- HfNbAlC (space group P-3m1), B substituting for C (next to 6 Nb), 1 in 8: LDA (remark: doubtful: it includes the strain energy of another functional's geometry) substitutional energy 0.44 eV
- magnesium diselenite (MgSe2O5) (space group Pbcn, #60), substitutional sulfur on the selenium site, 1 of 8 replaced: PBEsol substitutional energy -1.00 eV
- SnSi3C4 (space group P3m1), Sb substituting for Si (site 2 of 3), 1 in 12: SCAN (remark: doubtful: it includes the strain energy of another functional's geometry) substitutional energy 4.43 eV
- As3P (space group R-3m, #166), substitutional silicon on the phosphorus site, 1 of 8 replaced: PET-OMat-S (machine-learned potential) substitutional energy 0.13 eV
- palladium(II) selenide (PdSe) (space group P-3m1, #164), substitutional gold on the palladium site, 1 of 18 replaced: PBE substitutional energy 0.87 eV
- nickel gallium sulfide (NiGa2S4), substitutional tin on the gallium site in a sheet, 1 of 8 replaced: PET-OMat-S (machine-learned potential) (remark: not the ground state) substitutional energy 1.60 eV
- In5PAs4 (space group Cm, #8), substitutional germanium on the arsenic site (site 1 of 4), 1 of 12 replaced: PBEsol (remark: doubtful) substitutional energy 1.11 eV
- Ga2AlNAs2 (space group Imm2, #44), substitutional tin on the gallium site (next to 4 As), 1 of 10 replaced: PET-OMAD-S (machine-learned potential) substitutional energy 0.90 eV
- tungsten trioxide (WO3) (space group Pmmn, #59), substitutional niobium on the tungsten site, (100)-oriented, in-plane biaxial strain of -1%, 1 of 8 sites doped: PBEsol (remark: doubtful) substitutional energy 0.27 eV
- AgCd2CCl (space group Pm), Ni substituting for Ag, 1 in 6: PBE substitutional energy 0.11 eV
- VMoN2 (space group P6_3/mmc, #194), substitutional tungsten on the vanadium site, 1 of 8 replaced: PBE substitutional energy 1.52 eV
- InGa5P3As3 (space group Pm, #6), substitutional germanium on the phosphorus site (site 2 of 3), 1 of 6 replaced: PET-OMat-S (machine-learned potential) substitutional energy 1.16 eV
- 3R-tungsten disulfide (space group R3m, #160), substitutional phosphorus on the sulfur site (site 1 of 2), 1 of 24 replaced: PBE+D3(BJ) substitutional energy 1.73 eV
- W2MoVS8 (space group Pmm2, #25), substitutional antimony on the tungsten site (site 1 of 2), 1 of 4 replaced: MACE-MPA-0 (machine-learned potential) (remark: doubtful: it includes the strain energy of another functional's geometry) substitutional energy 4.85 eV
- Al3InN4 (space group P-43m, #215), substitutional cadmium on the indium site, 1 of 4 replaced: PBE substitutional energy 2.40 eV
- Pt2S2SeTe (space group P3m1, #156), substitutional bromine on the sulfur site (site 2 of 2), 1 of 8 replaced: PBE+D3(BJ) substitutional energy 0.48 eV
- cubic cesium zirconium iodide, substitutional antimony on the zirconium site, 1 of 4 replaced: r²SCAN substitutional energy 4.39 eV
- Al2Cu (space group P-3m1, #164), substitutional manganese on the copper site, 1 of 9 replaced: PET-OMat-S (machine-learned potential) substitutional energy 0.17 eV
- stishovite (silica), substitutional antimony on the silicon site, 1 of 8 replaced: LDA (remark: doubtful: it includes the strain energy of another functional's geometry) substitutional energy 7.92 eV
- Sb2STe2 (space group P3m1, #156), substitutional chlorine on the sulfur site (site 2 of 3), 1 of 9 replaced: PBE+D3(BJ) substitutional energy -0.22 eV
- TiSnO4 (space group I-4m2, #119), substitutional tantalum on the tin site, 1 of 5 replaced: SevenNet-l3i5 (machine-learned potential) substitutional energy -4.23 eV
- In2AlAs3 (space group Cm, #8), substitutional mercury on the aluminum site, 1 of 5 replaced: TPSS (remark: doubtful: it includes the strain energy of another functional's geometry) substitutional energy 1.85 eV
- magnesium chloride (MgCl2) (space group P4_2/mnm, #136), substitutional sulfur on the chlorine site, (001)-oriented, in-plane biaxial strain of -1%, 1 of 16 sites doped: PET-OMat-S+D3(BJ) (machine-learned potential) substitutional energy 2.85 eV
- GeSb2Se2Te2 (space group R3m, #160), substitutional phosphorus on the tellurium site (next to 3 Sb), 1 of 8 replaced: rev-vdW-DF2 substitutional energy 0.56 eV
- PbFCl (space group Pmmn), O substituting for F, under -2% of biaxial strain in the (100) plane, 1 in 8: r2SCAN+rVV10 (remark: doubtful: it includes the strain energy of another functional's geometry) substitutional energy 3.65 eV
- perovskite KMgF3 (space group Pm-3m), Cs substituting for K, 1 in 7: PBE substitutional energy 0.71 eV
- Hg2STe (space group R3m, #160), substitutional phosphorus on the sulfur site, 1 of 7 replaced: r²SCAN substitutional energy 0.82 eV
- CdSnPSb (space group R3m, #160), substitutional silicon on the phosphorus site, 1 of 7 replaced: PBE+D3(BJ) (remark: doubtful: it includes the strain energy of another functional's geometry) substitutional energy 1.32 eV
- HfZrS4 (space group P2_1/m, #11), substitutional indium on the zirconium site, 1 of 4 replaced: PET-OMat-S (machine-learned potential) substitutional energy 4.46 eV
- CsAl3 (space group F222), Cd substituting for Al (4-fold site), 1 in 18: PET-OMat-S (machine-learned potential) substitutional energy 0.01 eV
- NiPS (space group P2_13, #198), substitutional selenium on the sulfur site, 1 of 8 replaced: TPSS (remark: doubtful: it includes the strain energy of another functional's geometry) substitutional energy 0.29 eV
- Hf2ZrC3 (space group P-3m1), Cl substituting for C (next to 3 Hf and 3 Zr), 1 in 12: revPBE (remark: doubtful: it includes the strain energy of another functional's geometry) substitutional energy 1.01 eV